Computed values

- surface reaction SiH₂Cl₂* → SiHCl₂* + H* over NiSi(111) (Ni/Si termination) at an iPr-amd coverage of 1.3 per nm², 1.54 nm² cell, iPr-amd: N,N'-diisopropylacetamidinate: optB88-vdW//rev-vdW-DF2 (remark: the same calculation in rev-vdW-DF2 missed its lab check on clean surfaces' barriers; the saddle is mainly another motion than the bond's breaking; the clean surface's cell may differ in width) transition-state destabilisation relative to the clean surface, both energies referenced to the gas (positive = less stable) -0.23 eV
- N vacancy near the Si₃N₄/polar-Al₀.₂₅Ga₀.₇₅N interfaces, 1.4 Å into the amorphous Si3N4 from interface 2, the N face, (000-1), of Al0.25Ga0.75N against Si3N4, total charge +1, reaction: the N vacancy + H2 → 2 H on its cations: HISS + transition-state theory with a kT/h prefactor (remark: one path at one site in one model; the bonds that change differ from those named; not checked against measurements) log10 of the ZPE-corrected reverse rate constant in s⁻¹ at 125 °C -3.5, log10 of the ZPE-corrected reverse rate constant in s⁻¹ at 400 °C 3.4
- a shorted capacitor of wurtzite Al0.67Sc0.33N (0001) between Ir-ended IrAl(001) electrodes, 8 cation planes thick, ordered alloy with zigzag chains of the rarer cation, CsCl-type IrAl strained to fit the film, abrupt single-domain model, polarized from bottom to top, with one N moved from the film's outermost layer into the electrode at the bottom interface, one per 83 Å², neutral cell, planes counted from the interface that the polarization points away from: r²SCAN+rVV10 (remark: not checked against measurements; the electrode is strained by up to 5.7%) layer-resolved defect-induced band shift vs. EF (cation layer 1) -0.07 eV, layer-resolved defect-induced band shift vs. EF (cation layer 2) -0.06 eV, layer-resolved defect-induced band shift vs. EF (cation layer 3) -0.06 eV, layer-resolved defect-induced band shift vs. EF (cation layer 4) -0.07 eV, layer-resolved defect-induced band shift vs. EF (cation layer 5) -0.09 eV, layer-resolved defect-induced band shift vs. EF (cation layer 6) -0.10 eV
- prereactive complex in the gas-phase abstraction reaction of RhH(PF₃)₄ with NH₂ forming Rh(PF₃)₄ and NH₃, spin-1/2 state: ωB97X-D3(BJ) rhodium–hydrogen distance for the bond that the reaction cleaves 1.58 angstrom, Mayer bond order of the Rh–H bond broken in the reaction 0.79, r(N–H) for the bond made in the reaction 3.07 angstrom, N-H MBO (bond formed on reaction) 0.00
- β-silicon nitride, C_Si-Mg_Si associate, charge -1, spin 1/2, about C1 symmetry, nucleus: Si with 4 N at 1.70 to 1.74 Å, 1.7 Å from the atom with the most spin: PBEsol on HSE06 geometries Voronoi spin population of the atom 0.010 electrons
- amorphous 2:1:3 indium-gallium-zinc oxide, Zn atom (bonded to 4 O; 3.73 Å from the defect) (the higher in coupling of 2 such) at interstitial H (charge -1; as H on metal; nearest metals Ga at 1.6 Å, In at 1.9 Å, Zn at 2.7 Å, Zn at 3.0 Å and Ga at 3.2 Å): LAK on r²SCAN geometries (remark: such values missed their lab check; a learned potential made the glass; usually not the lowest form at this charge) ⁶⁷Zn quadrupolar coupling constant C_Q 24.0 MHz
- Zr4Al3 in P6/mmm, O at a vacancy of Al near Al on Zr's site, replacing one 2d Zr atom: LAK + defect scattering theory (remark: not checked against measurements) average residual resistivity per at.% over crystal directions, dilute limit 74.4 μΩ cm per at.%
- beta-gallium oxide, Ca_Ga-Vac_O associate, charge 0, spin 1/2, on the O site with 3 Ga at a mean 1.91 Å and the Ga site with 6 O at a mean 2.00 Å, about C1 symmetry, nucleus: O with 3 Ga at 1.83 to 1.96 Å, 3.26 Å from the atom with the most spin: DD-PBE0 on HSE06 geometries (remark: this charge is never the stable one) ¹⁷O hyperfine coupling (Axx + Ayy + Azz)/3 -12.4 MHz, A_dip(¹⁷O) (A∥ = A_iso + 2A_dip) -2.06 MHz, e²qQ/h for ¹⁷O 4.88 MHz, Voronoi spin population of the atom 0.024 electrons
- Ga dangling-bond centre with two As and one O neighbours near the interface of Al₂O₃ and cation-terminated In₀.₅Ga₀.₅As(001), 0.5 Å into the In0.5Ga0.5As from interface 1, the upper cation-terminated (001) face of In0.5Ga0.5As against Al2O3, total charge 0, reaction: Ga-H + H2O → Ga-OH + H2: HSE06 + transition-state theory with a kT/h prefactor (remark: one path at one site in one model; the products have a lower arrangement; not checked against measurements) log10 of the ZPE-corrected reverse rate constant in s⁻¹ at 125 °C -1.6, log10 of the ZPE-corrected reverse rate constant in s⁻¹ at 400 °C 4.5
- the reaction H2O2* → 2 OH* on Mo(110) precovered with 2.3 (EtCp) per nm², 1.75 nm² cell: r²SCAN+rVV10//rev-vdW-DF2 (remark: the same calculation in rev-vdW-DF2 missed its lab check on clean surfaces' barriers; any barrier to entering the layer is left out; no saddle, as the path falls straight to the products; the top lies below the separated reactants or products) highest energy on the proposed pathway, relative to the vapor-phase reactant -0.60 eV
- adsorbate-free Cu(111), band of the bend of CH bonded to two C and Ru (mixed with the skeletal bend at CH bonded to two C and Cu; bend of CH bonded to two C and Cu; the 6th highest in wavenumber of 6 such; 6 modes per cell) at the reacting site after the step RuCp2 → Ru(C5H5)* + C5H5*, 0.9 nm² per periodic cell: rev-vdW-DF2 (remark: such values missed their lab check in r2SCAN+rVV10; the product may have lower forms) intensity-weighted mean harmonic frequency 781 cm^-1
- non-crystalline Al₂O₃ carrying 7.2 OH per nm² of surface, surface O atom (bonded to H and 2 Al; donating an H bond to O; 2.5 Å below the adsorbate-free surface's top heavy atom) beside intact adsorbed W(CO)6, 0.90 nm⁻² coverage: r²SCAN ΔSCF on r²SCAN+rVV10 geometries (remark: its lab check passed, but had no case like this; one small patch, and a learned potential made the glass; the surface is metastable, as it has a lower form; a bond of the surface opens) O 1s BE (vs. E_vac of the adsorbate-free surface, one-point calibration to experiment) 537.72 eV, O 1s BE shift from the substrate signal 1.69 eV, initial-state component of the O 1s binding energy shift with respect to the substrate line 1.25 eV, final-state term of ΔEB(O 1s) relative to the substrate peak 0.44 eV
- BaF₂ (barium fluoride) in #225, fluorite, sheared on the (001) plane in the [100] direction, all other stresses relaxed to zero: PBEsol (remark: past the first instability in r2SCAN) Cauchy shear stress τ under 31.5% shear deformation 7.28 GPa, Cauchy shear stress τ under 35% shear deformation 7.64 GPa, Cauchy shear stress τ under 38.5% shear deformation 7.79 GPa, Cauchy shear stress τ under 42% shear deformation 7.79 GPa, Cauchy shear stress τ under 45.5% shear deformation 7.59 GPa
- germanium vacancy close to the interface between SiO₂ and Si₀.₇₅Ge₀.₂₅(110) strained to the Si lattice constant, depth in Si₀.₇₅Ge₀.₂₅ = 2.9 Å relative to interface 1, first-shell neighbours 1×Ge, 3×Si: HSE06 (remark: one site in one model; one charge is only metastable; a nearby site is lower; a lower state of another sort isn't counted; not converged with the cell's size; this method missed its lab check) Et − Ev (+1/0), Si₀.₇₅Ge₀.₂₅ -0.24 eV, trap depth below the Si₀.₇₅Ge₀.₂₅ conduction band edge, +1/0 transition 1.14 eV, Fermi level above the amorphous SiO₂ VBM at which charge states +1 and 0 have equal formation energy 3.57 eV, depth of the (+1/0) defect level below the conduction band edge of amorphous SiO₂ 3.90 eV
- MoI₂* → MoI* + I* on the Mo/Si-terminated (110) surface of tetragonal MoSi₂: rev-vdW-DF2 (remark: this method puts whole depositions too far uphill) reaction energy for separately adsorbed reactants and products 0.67 eV
- hexagonal lanthanum oxide in #164, Co_La, charge -2, spin 1, about C1 symmetry, nucleus: La with 7 O at 2.36 to 2.74 Å and 1 Co at 3.08 Å, 3.08 Å from the atom with the most spin: HSE06 (remark: hardly checked against measurements for such a metal; the isotropic part lacks core polarization) A_iso(¹³⁹La) -4.17 MHz, lanthanum-139 axial hyperfine parameter b (with A∥ = a + 2b) -0.56 MHz
- the reaction CH3CH2OH* → CH3CH2O* + H* on Rh(111) precovered with 3.0 PF3 per nm², 1.01 nm² cell: optB88-vdW//rev-vdW-DF2 (remark: the same calculation in rev-vdW-DF2 missed its lab check on clean surfaces' barriers) activation energy from the adsorbed reactant 0.89 eV, reverse activation barrier from the separately adsorbed products 1.03 eV, transition-state destabilisation relative to the clean surface, both energies referenced to the gas (positive = less stable) -0.13 eV
- m-hafnium oxide, Wᵢ, net spin moment: 0 μB for charge 0, 1 μB for charge -1: r2SCAN (remark: the spin is unsure) offset ΔQ of the potential energy curve minima for charge states 0 and -1 6.28 amu^½ Å, maximum atomic displacement between charge states 0 and -1 0.46 angstrom
- tetragonal Hf₀.₅Zr₀.₅O₂ in P42/nmc with non-compensating O vacancies at 3.12% of the O sites, in-plane cell vectors of the polar phase's (111) plane scaled by +2% biaxial strain, own orientation of lowest energy, one special quasi-random Hf₁₆Zr₁₆O₆₂ cell: HSE06 on r²SCAN+rVV10 geometries (remark: the same calculation in r2SCAN+rVV10 missed its lab check; the tetragonal cell is distorted, and is tetragonal only on average) ΔE vs. polar Pca21 film 24.3 meV per formula unit
- As vacancy near the HfO₂/Ga-terminated GaAs(001) interface, d = 7.6 Å from interface 1 on the GaAs side, upper GaAs (001) face with cation termination contacting HfO₂, 4×Ga coordination: r2SCAN (remark: one site in one model; the same calculation in HSE06 missed its lab check) effective electron correlation energy, U_eff, of the defect in charge state +2 -0.36 eV, effective electron correlation energy, U_eff, of the defect in charge state +1 1.02 eV, effective electron correlation energy, U_eff, of the defect in charge state 0 -0.06 eV
- Th diffusion along the coincidence interface of Ir(111) with N-terminated WC-type TaN(0001), matched at 16:13 surface cells, rotated by 13.9°, TaN strained by 2.7% and 2.7%: r2SCAN (remark: this method missed its lab check; an idealized interface; may depend on the cell's width) Em of the substitutional Th–Ir vacancy pair along [1̄01] 5.12 eV, Em of the substitutional Th–Ir vacancy pair along [12̄1] 5.12 eV, Em^[1̄01] (Th interstitial/interstitialcy) 2.95 eV
- surface reaction CHCHCCH(ads) + O(ads) → CHCCHC(ads) + OH(ads) on Ir(100): rev-vdW-DF2 (remark: not checked against measurements) reaction energy for separately adsorbed reactants and products 0.15 eV
- the aqueous cleavage of the Zr-O bond of Zr(OH)3-OZr(OH)3 (a cluster model of ZrO2) by HF, no further explicit waters, etchant at 1 mol/L, a path on which the metal first binds the new group: PBE0-D3(BJ)/SMD//B3LYP-D4 (remark: this method missed its lab check; the change with temperature is unreliable; the metal has fewer neighbors than in many solids, so may react far more easily than its film; the metal may hold too few waters; ωB97M-V's barriers on metals are below measured ones; forms with a further bridge, which can be much lower, were left out) log10 k (Eyring, per bond, k in s⁻¹, 80 °C, 1 M etchant) 4.2
- Ni₂Al₃ in #164, vacancy-mediated migration of Fe, on the Ni sublattice, in a pair with one Ni vacancy: r2SCAN Bader charge of Fe in the lowest-energy configuration -2.99 e, m_Fe, lowest-energy state 1.51 μ_B, ΔV_rel (ground state) 0.2 Å3, closest Fe-Al contact in the lowest-energy structure 2.41 angstrom, closest Fe-Ni contact in the lowest-energy structure 2.75 angstrom
- amorphous In-Ga-Zn oxide (In:Ga:Zn = 1:1:4), Zn atom (bonded to 4 O; 3.88 Å from the defect) at interstitial H (charge -1; as a hydroxyl; nearest metals Zn at 2.3 Å, Zn at 2.7 Å, Zn at 2.7 Å, Ga at 2.8 Å and In at 2.8 Å): r2SCAN (remark: such values missed their lab check; a learned potential made the glass; metals trap two of the electrons, and in HSE06 such forms are almost never as stable as charge +1; includes a lasting rearrangement of the glass) ⁶⁷Zn quadrupolar coupling constant C_Q 21.5 MHz, asymmetry parameter of the nuclear quadrupole interaction 0.45
- first intermediate in the aqueous cleavage of the Si-C bond of SiF3-CH2OH (a cluster model of a low-k film, as made or after a plasma) by F⁻, 3 further explicit waters, etchant at 1 mol/L, associative path; at this point: adduct: ωB97M-V/SMD//B3LYP-D4 Wiberg bond order (WBO) of the silicon–carbon bond to the leaving group 0.75, IAO net charge q(Si) of the central atom 1.94 e, IAO partial charge of the leaving carbon atom -0.49 e
- cristobalite-like germanium diselenide in #122, Pb_Ge: HSE06 nearest-neighbour Pb–Se distance, charge state 0 2.61 angstrom, distance of the Pb atom from the lattice site, charge 0 0.03 angstrom, nearest-neighbour Pb–Se distance, charge state -2 2.81 angstrom, distance of the Pb atom from the lattice site, charge -2 0.59 angstrom
- aqueous-phase reaction of F⁻ with SiH₂(OSiH₃)–OSiH₃ (HSQ cluster model) that breaks the Si–O bond, 3 additional explicit water molecules, 1 M etchant, associative mechanism: ωB97M-V/SMD//B3LYP-D4 (remark: this method missed its lab check; rough, as its top isn't a saddle) ΔG‡ at 25 °C (maximum rise in G from the reactants or any prior minimum) 68.0 kJ mol⁻¹, log10 k (Eyring, per bond, k in s⁻¹, 25 °C, 1 M etchant) 0.9, Eyring log(k2/M⁻¹ s⁻¹) per bond at 25 °C and infinite dilution 0.9
- Mg_1 on Au(100): transition-state theory on RPBE with r²SCAN+rVV10's prefactor (remark: the same calculation in r2SCAN+rVV10 missed its lab check on barriers; the prefactor is assumed, and may be tenfold off; only a scale, as the barrier is under 3 kT) adatom-surface atom exchange rate per path at 250 °C 4.7e+11 s⁻¹, adatom-surface atom exchange rate per path at 400 °C 8.3e+11 s⁻¹
- insertion SiCl(CH₃)₃(g) + GeH₂(g) → CH₃Si(CH₃)₂GeH₂Cl(g): transition-state theory with Eckart tunneling on PBE0-D3(BJ)//ωB97X-D3(BJ) (remark: the same calculation in ωB97M-V missed its lab check on rates; may be far slower at low pressure) base-10 logarithm of the limiting high-pressure rate constant k∞ in cm³ molecule⁻¹ s⁻¹ at 100 °C -15.0, base-10 logarithm of the limiting high-pressure rate constant k∞ in cm³ molecule⁻¹ s⁻¹ at 200 °C -14.9, base-10 logarithm of the limiting high-pressure rate constant k∞ in cm³ molecule⁻¹ s⁻¹ at 300 °C -14.7, base-10 logarithm of the limiting high-pressure rate constant k∞ in cm³ molecule⁻¹ s⁻¹ at 400 °C -14.6
- amorphous In2O3, In atom (bonded to 5 O; 2.66 Å from the defect) at interstitial H (charge +1; as a hydroxyl; nearest metals In at 2.6 Å, In at 2.6 Å, In at 2.6 Å, In at 2.7 Å and In at 2.8 Å): r2SCAN (remark: not checked against measurements; a learned potential made the glass; without the cell's charged background, about 0.2 eV higher per unit of positive charge; with the core hole its sign may differ) In 1s XPS binding energy shift (initial-state approximation) referenced to the mean of all In sites in the defect-free film 0.53 eV, In 1s binding energy shift in the initial-state approximation, relative to the same atom without the defect 0.04 eV
- first transition state in the aqueous cleavage of the Si-O bond of Si-OH at a bridgehead of the cage Si(OSiH2O)3SiH (a cluster model of SiO2) by water, 3 further explicit waters, in pure water, associative path; at this point: Si-O forms: B3LYP-D4/C-PCM silicon–oxygen separation along the bond to the leaving group 1.642 angstrom, absolute value of the imaginary frequency 83 cm^-1, forming Si–O bond distance 2.163 angstrom, attack angle relative to the bond to the leaving group 82 °